Computed values

hexagonal N2NbY (space group P63/mmc), (11-20)-oriented surface, slab thickness = 7.9 Å; GGA-PBEsol; E_surf: 2.65 J/m²